First-principles data

r2SCAN+rVV10 run on Si, (100) surface finished: E_surf = 1.63 J/m2 [experiment: surface energy = 1.36 J/m² (diamond, single crystal, (100) face)]
LDA against the same mixture relaxed again run on A15 Nb₃Ga, compare: mixture finished: LDA energy relative to the mixture of competing phases = 49 meV per atom
RPBE run on AgSn₂As₃ in No. 9, (010) surface (remark: relaxed again to a volume 9% larger than its try's) finished: adsorption energy of atomic hydrogen at the GGA-RPBE level = -0.13 eV
DFT (r2SCAN) run on RbBaAg₂Te₄ in No. 107, (101) surface (remark: perhaps lowered by a distortion) finished: E_surf = 0.35 J/m2